Simulation summary

Sc4GaAlN2 (P-6m2)
functional: r2SCAN meta-GGA
DOS at the Fermi level: 0.53 per eV per atom

Pb4MgTi2WO12 (#139)
functional: r2SCAN meta-GGA
effective mass of conduction electrons within the a–b plane: 0.53 m_e

Sr3Pd2Au2Si4 (#71)
functional: r2SCAN meta-GGA
average Bader volume of Sr: 18.3 Å^3
average Bader volume of Pd: 21.1 Å^3
average Bader volume of Au: 30.0 Å^3
average Bader volume of Si: 19.9 Å^3

Au12In3Ga (P4/mmm)
functional: r2SCAN meta-GGA
ε2^inter(0.5 eV): 56
ε2^inter(0.75 eV): 17
ε2^inter(1 eV): 14
ε2^inter(1.25 eV): 13
ε2^inter(1.5 eV): 13
ε2^inter(2 eV): 11

Ba2ZnZrS5 (#36)
functional: r2SCAN+rVV10
ratio of bulk to shear moduli (K/G): 1.88
longitudinal acoustic velocity: 4.47 km s⁻¹
vt: 2.50 km s⁻¹
mean sound speed: 2.78 km s⁻¹
Debye temperature (ΘD): 284 K
minimum phonon thermal conductivity: 0.62 W/m·K

K3BS3 (P21/c)
functional: r2SCAN+rVV10
second-order elastic constant C46: -2.9 GPa

AgScSnTe3 (#63)
functional: r2SCAN+rVV10 shifted to the HSE06 gap
refractive index for 589 nm light polarised parallel to the a-axis: 5.32
refractive index n along [010] at λ = 589 nm: 5.30
refractive index for 589 nm light polarised parallel to the c-axis: 4.91

Mg4PdAg (#216)
functional: r2SCAN meta-GGA
ε2^inter(0.5 eV): 96
ε2^inter(0.75 eV): 48
ε2^inter(1 eV): 34
ε2^inter(1.25 eV): 33
ε2^inter(1.5 eV): 25
ε2^inter(2 eV): 16

Au3In2Si (#63)
functional: r2SCAN meta-GGA
spectral reflectance R(λ) at 450 nm: 74 %
spectral reflectance R(λ) at 550 nm: 75 %
spectral reflectance R(λ) at 633 nm: 74 %
spectral reflectance R(λ) at 650 nm: 74 %

C19H13CoNO5 (#15)
functional: r2SCAN+rVV10
effective mass of electrons along the crystallographic b axis: 1.3 m_e
CB effective mass me* at 15° from the a* direction: 3.2 m_e
electron m* at 15° relative to the c axis: 6.8 m_e

LaNiRhSbAs (P4/nmm)
functional: r2SCAN meta-GGA
real part of the dielectric function at 633 nm: 2.5
imaginary part of the dielectric constant at a wavelength of 633 nm: 19

Sr2NiSn2 (C2/m)
functional: r2SCAN meta-GGA
ε2^inter(3 eV): 9.6
ε2^inter(5 eV): 6.2

C5H6O4S3 (C2/c)
functional: r2SCAN+rVV10
number of 3p electrons per sulfur atom in filled states: 3.9
mean energy of the filled sulfur 3p states measured from the valence band edge: -2.67 eV

Ta4AlC2S (P-6m2)
functional: r2SCAN meta-GGA
spectral reflectance R(λ) at 450 nm: 44 %
spectral reflectance R(λ) at 550 nm: 50 %
spectral reflectance R(λ) at 633 nm: 57 %
spectral reflectance R(λ) at 650 nm: 57 %

TiTaV4 (F-43m)
functional: r2SCAN meta-GGA
real part of the dielectric function at 633 nm: 5.9
imaginary part of the dielectric constant at a wavelength of 633 nm: 43

Hf2GeP (#194)
functional: r2SCAN meta-GGA
Hf 5d partial density of states at the Fermi level per eV per Hf atom: 0.79
Ge 4s partial density of states at the Fermi level per eV per Ge atom: 0.011
Ge 4p partial density of states at the Fermi level per eV per Ge atom: 0.34
P 3p partial density of states at the Fermi level per eV per P atom: 0.12

Y2TeO6 (#14)
functional: r2SCAN meta-GGA
mean atoms-in-molecules (AIM) charge on Y: 2.29 e
mean atoms-in-molecules (AIM) charge on Te: 3.43 e
mean atoms-in-molecules (AIM) charge on O: -1.34 e

Sr2FeWO6 (strontium iron tungstate) (#2)
functional: r2SCAN+U
number of 3d electrons per iron atom in filled states: 6.1
mean energy of the filled iron 3d states measured from the valence band edge: -3.57 eV
number of 5d electrons per tungsten atom in filled states: 3.0
mean energy of the filled tungsten 5d states measured from the valence band edge: -6.04 eV
number of 2p electrons per oxygen atom in filled states: 5.1
mean energy of the filled oxygen 2p states measured from the valence band edge: -4.08 eV

Mg2Ti3O8 (#186)
functional: r2SCAN meta-GGA
modulus of elasticity in shear: 69.7 GPa
Young's modulus of elasticity: 181 GPa
Poisson's ratio ν: 0.30
D_calc: 3.76 g/cm3
bulk modulus of elasticity: 144 GPa
A^U: 1.2

TiFe6P4 (#187)
functional: r2SCAN meta-GGA
number of 3d electrons per titanium atom in filled states: 3.0
Ti 3d-band center vs. EF (occupied states): -2.43 eV
number of 3d electrons per iron atom in filled states: 6.9
Fe 3d-band center vs. EF (occupied states): -2.51 eV
number of 3p electrons per phosphorus atom in filled states: 3.8
P 3p-band center vs. EF (occupied states): -5.37 eV

CaCuNiF6 (#102)
functional: r2SCAN+U
energy above the hull (EAH): 71 meV atom⁻¹
D_calc: 4.06 g/cm3

AcB2O4I (P-1)
functional: r2SCAN meta-GGA
minimum boron–oxygen bond distance d_min: 1.33 Å
minimum actinium–oxygen bond distance d_min: 2.50 Å
minimum boron–iodine bond distance d_min: 3.19 Å

Cs2NaTlBr6 (#225)
functional: r2SCAN+rVV10
volume: 34.7 Å³/atom

Cu3SiSeS3 (Cm)
functional: r2SCAN meta-GGA
S 3p-band center vs. EF (occupied states): -4.17 eV

VNi4Pt (#216)
functional: r2SCAN meta-GGA
σ_abs/V for a small spherical nanoparticle in water at λ = 400–700 nm: 11 μm²/μm³
σ_abs/V for a small spherical nanoparticle in water at λ = 700–1350 nm: 2.5 μm²/μm³

6H-cesium manganese fluoride
functional: r2SCAN+U
electron density-of-states effective mass: 0.47 m_e
effective density of states in the conduction band at 300 K: 8e+18 cm⁻³
gap to the next-higher conduction band in the same spin channel: 0.57 eV
hole DOS effective mass: 37 m_e
effective density of states in the valence band at 300 K: 5.6e+21 cm⁻³
spacing between the uppermost valence band and the next one of like spin: 0.00 eV

Ce6Mg23Sn (#225)
functional: r2SCAN meta-GGA
spectral reflectance R(λ) at 450 nm: 61 %
spectral reflectance R(λ) at 550 nm: 60 %
spectral reflectance R(λ) at 633 nm: 59 %
spectral reflectance R(λ) at 650 nm: 60 %

RbSrVF6 (Imma)
functional: r2SCAN+U
magnitude of the Sr quadrupole coupling constant: 56.9 MHz
highest ν_NQR(Sr): 8.94 MHz
zz component of the V electric-field-gradient tensor in its principal axis system: -5.89 ×10²¹ V/m²
vanadium electric field gradient (EFG) asymmetry parameter: 0.09
magnitude of the V quadrupole coupling constant: 7.40 MHz
highest ν_NQR(V): 1.59 MHz

La2Nb3O8S2 (Pnnm)
functional: r2SCAN meta-GGA
VB1–VB2 splitting: 0.00 eV

LiZn3F8 (#8)
functional: HSE06 hybrid DFT
calculated energy band gap: 0.00 eV

SrRhAs (#109)
functional: r2SCAN meta-GGA
DOS at the Fermi level: 0.56 per eV per atom

CaRhCuGe2 (#119)
functional: r2SCAN meta-GGA
bulk modulus B: 98 GPa